Computed values

According to HSE06, the O self-interstitial in monoclinic lanthanum dititanate has a (−2/0) charge transition level above the VBM of 2.63 eV and a (−2/0) charge transition level below the CBM of 1.94 eV. According to r2SCAN, a random alloy of Be0.933V0.067Se (F-43m) has an average beryllium–selenium nearest-neighbour (NN) separation of 2.24 Å and an average vanadium–selenium nearest-neighbour (NN) separation of 2.47 Å. At the r2SCAN level, a dilute Ca solute in Ba4Rh3NbO12 (R-3m) (remark: it replaces Nb; with a chemical potential of -9.63 eV for the replaced atom) shows an enthalpy of solution from the pure element of -4.99 eV. According to r2SCAN with HSE06 band edges, the Rb self-interstitial in rubidium hydrogen sulfate (RbHSO4) (Pc) (remark: further charges may be stable) has a zero-phonon line (ZPL) for hole capture at q = 0 of 4.38 eV, a relaxation energy for hole capture in charge state 0 of 3.76 eV, a mean phonon energy ħω for hole capture at q = 0 of 55 meV, a lower bound on the HR factor for hole capture at charge 0 of 68.4 and a classical hole capture barrier (q = 0) of 0.03 eV. At the r2SCAN+rVV10 with HSE06 band edges level, the Mg self-interstitial in wurtzite magnesium telluride shows a (+1/+2) charge transition level above the VBM of 2.08 eV, a (+1/+2) charge transition level below the CBM of 1.29 eV, a (0/+1) charge transition level above the VBM of 2.68 eV and a (0/+1) charge transition level below the CBM of 0.70 eV. At the r2SCAN level, an isolated Cu solute atom in scandium monogermanide (ScGe) (Cmcm) (remark: it replaces Ge) shows an enthalpy of dissolution per solute atom at saturation of 0.88 eV and a solute relaxation volume of -0.8 Å³ per solute atom. At the r2SCAN level, a C40 tantalum disilicide(10-11) slab (Si termination above TaSi) shows a WF of 4.57 eV. Experimentally, TaSi2 (P6222) has a work function of 4.71 eV (298 K). At the HSE06 level, TiP2S6 (R3) shows a calculated electronic band gap of a single layer of 2.32 eV. According to r2SCAN with HSE06 band edges, Sr-site Pr in Sr4AlNbO8 (P2_1/c) (crystallographic site 4e at (0.21, 0.22, 0.55), synthesis conditions most favoring the defect) (remark: further charges may be stable) has a ΔHf (EF = E_VBM + Eg/2) of -1.49 eV. According to r2SCAN+rVV10 with HSE06 band edges, Br on Te's site in RhGeTe3 (R-3) (in the growth that favours it most) has a defect formation energy of the +1 charge state for EF at the valence band edge of 1.17 eV, a defect formation energy of the 0 charge state for EF at the valence band edge of 1.73 eV and a defect formation energy of the -1 charge state for EF at the valence band edge of 1.98 eV. At the r2SCAN with HSE06 band edges level, Ta-site Co in barium indium tantalate (Ba2InTaO6) (Fm-3m) shows an emission FWHM at 300 K for hole capture in charge state -3 of 0.57 eV. At the r2SCAN with HSE06 band edges level, Sr on the Ca site in Sr2CaWO6 (I4/m) (optimal growth conditions for forming the defect) (remark: The perfect crystal gains by a distortion that a defect or a carrier set off in another calculation, so it is probably unstable at 0 K, and these numbers are for the undistorted form) shows a ΔHf (EF = E_VBM + Eg/2) of 0.34 eV.